DFT results

formula  space group  system  method  remark  result
tetragonal MgAu2Bi intermetallic  P4/mmm  (110) slab, 4.8 Å slab  DFT-HSE06  -  DOS within ~0.2 eV of E_F 0.379 states/eV per atom
orthorhombic potassium difluorophosphate (KPO2F2)  Pnma  germanium-on-phosphorus substitution, site fraction 1/4  DFT-PBEsol  doubtful: two programs disagree under PBEsol  substitution energy E_sub 5.0 eV
orthorhombic thallium cadmium antimonide (TlCdSb)  Pnma  neutral antisite cadmium on the thallium sublattice, 24-atom host supercell  DFT-PBEsol  -  mean radial shift ⟨Δr⟩ of the defect's first neighbours (negative if inward) -0.021 Å; largest displacement of a host atom 0.298 Å
monoclinic ordered In0.6Ga0.4P0.4As0.6  Cm  (010) slab, 4.1 Å slab  HISS  -  conduction band minimum below the vacuum level 3.4 eV